GGA-PBE predicts that CdHg₂Zn₃S₆ (space group Cm) has a ΔEf of -0.51 eV atom⁻¹.
MACE-MPA-0 (machine-learned potential) gives TaTiNb₂Re₄ (space group P2₁/m) (superlattice period 2 + 2) a ΔEf of -0.21 eV atom⁻¹.
GGA-PBE gives MnCrNi₂As₂ (space group Pm) (superlattice period 2 + 2) a density of states within about 0.4 eV of the Fermi energy of 0.730 states/eV per atom, a spin polarisation near the Fermi level of -13.88 % and a highest spin magnetic moment among all atomic sites of 2.911 μ_B.
GGA-PBEsol predicts that AgAu (space group P4/mmm) (superlattice period 1 + 1) has a mass per unit volume of 15.10 g cm⁻³, a mean NN distance of 2.853 angstrom, an a-axis lattice constant of 2.853 angstrom, a c-axis length of 4.119 angstrom, an average nearest-neighbor distance around Au (CN = 12) of 2.873 angstrom and an average nearest-neighbor distance around Ag (CN = 12) of 2.873 angstrom.
PET-OMat-S (machine-learned potential) gives NiCoSi (space group Pnma) a volume per atom of 10.8 A^3/atom.
GGA-PBEsol predicts that MgZnCd2O4 (space group P-4m2) (1 + 1 superlattice) has an elastic tensor component C33 of 142.2 GPa, an elastic tensor component C44 of 40.98 GPa, a Poisson's ratio (Hill) of 0.393, a longitudinal sound velocity vl (polycrystalline) of 5.221 km s⁻¹, a polycrystalline transverse sound velocity of 2.190 km s⁻¹ and a Debye temperature from elastic constants of 306.5 K.
PBE+D3(BJ) gives ordered GaP₀.₅Sb₀.₅ (space group P4̄m2) a ΔEf of -0.19 eV atom⁻¹.
r²SCAN+rVV10 gives CoPtNi₂Cu₂ (space group P3m1) (superlattice period 1 + 1) a magnetization M of 0.54 μ_B/atom.